Simulation summary

tetragonal Ti₂Ni₂Pd₂InAl (space group P-4m2, No. 115)
functional: DFT-r2SCAN
zz component of the Al electric-field-gradient tensor in its principal axis system: 0.44 ×10²¹ V/m²
Al-site field-gradient asymmetry parameter: 0.00
size of the Al NMR quadrupolar coupling C_Q: 1.55 MHz
highest zero-field quadrupole resonance frequency of the Al nuclei: 0.465 MHz

orthorhombic Ba₂TiAs₂ (space group Ibam, No. 72)
functional: r2SCAN+rVV10
As 4p orbital occupancy per atom: 4.5
occupied As 4p band center relative to the Fermi level: -3.01 eV

hexagonal Zr₅Sb₃P (space group P6₃/mcm, No. 193), 121Sb Mössbauer spectrum
functional: DFT-r2SCAN
isomer shift (IS) at the Sb site relative to InSb: 1.77 mm/s
electric quadrupole interaction parameter eQV_zz for antimony: -5.90 mm/s
zz component of the Sb electric-field-gradient tensor in its principal axis system: 13.5 ×10²¹ V/m²
Sb-site field-gradient asymmetry parameter: 0.43

tetragonal LiMgRhF₆ (space group P4₂nm, No. 102)
functional: DFT-r2SCAN
Rh 4d orbital occupancy per atom: 7.0
centre of gravity of the occupied Rh 4d states with respect to the top of the valence band: -1.77 eV
F 2p orbital occupancy per atom: 5.7
centre of gravity of the occupied F 2p states with respect to the top of the valence band: -4.32 eV

monoclinic SrCuMnS₃ (space group P2₁/m, No. 11)
functional: DFT-r2SCAN
formation energy from the elements: -1.2 eV/atom

Zr2Ta4Al3C3 (space group C2/c)
functional: DFT-r2SCAN
average Bader volume of Zr: 14.7 Å³
average Bader volume of Ta: 15.3 Å³
average Bader volume of Al: 18.5 Å³
average Bader volume of C: 11.7 Å³

tetragonal CaPt₄Si₂ (space group P4₂/mnm, No. 136)
functional: DFT-r2SCAN
bare intraband plasma frequency ħω_p: 4.07 eV
lowest unscreened intraband plasma energy over electric-field directions: 3.24 eV
lowest-energy plasmon: 15.22 eV
solar absorptance α_s (opaque): 42 %
visible light transmission (VLT) through a 10 nm film: 22 %
hyperbolic bandwidth: 0.00 eV

orthorhombic Ba₃Pd₂Al₉ (space group Immm, No. 71)
functional: DFT-r2SCAN
average Bader volume of Ba: 28.7 Å³
average Bader volume of Pd: 33.3 Å³
average Bader volume of Al: 20.1 Å³

tetragonal K₄La₆OsI₁₄ (space group P4/mnc, No. 128)
functional: r2SCAN+rVV10
nearest-neighbour La–Os distance: 2.82 Å
nearest-neighbour La–I distance: 3.24 Å
nearest-neighbour K–I distance: 3.49 Å

tetragonal CaPt₂InGe (space group P4/nmm, No. 129)
functional: DFT-r2SCAN
product of resistivity and electron mean free path along the least favourable axis: 20.1 ×10⁻¹⁶ Ω m²

tetragonal Ag(XeF₂)₂(PF₆) (space group I4/mcm, No. 140)
functional: r2SCAN+rVV10
mean Bader charge on silver atoms: 0.99 e
mean Bader charge on phosphorus atoms: 3.99 e
mean Bader charge on xenon atoms: 1.21 e
mean Bader charge on fluorine atoms: -0.74 e

UCoSn (space group P-62m)
functional: DFT-r2SCAN
avg. Im ε_inter for λ from 800 to 2500 nm: 27

orthorhombic Sr₂GaCmO₅ (space group Fmmm, No. 69)
functional: DFT-r2SCAN
effective hole mass parallel to b: 0.89 m_0
a-axis hole effective mass: 7.2 m_0

monoclinic La₈Zn₂In (space group C2/m, No. 12)
functional: DFT-r2SCAN
formation energy from the elements: -0.2 eV/atom

Au4Ga4Sn3 (space group Immm)
functional: DFT-r2SCAN
zz component of the Ga electric-field-gradient tensor in its principal axis system: -2.55 ×10²¹ V/m²
Ga-site field-gradient asymmetry parameter: 0.15
size of the Ga NMR quadrupolar coupling C_Q: 10.5 MHz
highest zero-field quadrupole resonance frequency of the Ga nuclei: 5.29 MHz

monoclinic Ba₁₂Pt₅P (space group C2/m, No. 12)
functional: r2SCAN+rVV10
Ba 5p orbital occupancy per atom: 6.0
occupied Ba 5p band center relative to the Fermi level: -14.15 eV
Pt 5d orbital occupancy per atom: 9.5
occupied Pt 5d band center relative to the Fermi level: -2.99 eV
P 3p orbital occupancy per atom: 5.0
occupied P 3p band center relative to the Fermi level: -2.00 eV